DFT results

Task: estimate the r2SCAN + T-matrix and Boltzmann transport result for gallium vacancies in corundum-type Ga2O3 ([defect] = 1×10²⁰ cm⁻³, q = -3, ignoring scattering from mobile carriers) (remark: this method missed its lab check on dopants that give free carriers; the defect's scattering is probably a little low; the change in the bonds probably reaches beyond the atoms calculated; a lower structure may have been missed; this charge state may not be the stable one).
Answer: lattice thermal conductivity perpendicular to the c axis at 300 K 12.9 W/m-K and lattice thermal conductivity along the c axis at 300 K 13.6 W/m-K

Task: estimate the PBEsol (partly with r2SCAN force constants) + T-matrix and Boltzmann transport result for Fe_{C} in 4H-SiC (4H, Fe_C(k), q = +2, 2 unpaired spins, relaxed off-center, no phonon–carrier scattering, orientational average) (remark: the same calculation in r2SCAN missed its lab check on dopants that give free carriers; the defect's scattering is probably a little low; leaves out scattering by the defect's spin or reorientation; may not be converged in the phonon mesh; from a small supercell, whose images affect the defect strongly; rough, as it relaxed to another structure than r2SCAN's; that move may be an artifact of one k-point; sensitive to a small gap between the defect's levels).
Answer: lattice contribution to the thermal conductivity at 300 K with 1 × 10¹⁷ defects per cm³ 421 W/m-K, phonon heat conductivity for 1 × 10¹⁸ defects per cubic centimetre at 300 K 390 W/m-K, phonon thermal conductivity at 300 K and a defect density of 1 × 10¹⁹ cm⁻³ 268 W/m-K and κ_L at 300 K with 1 × 10²⁰ defects/cm³ 116 W/m-K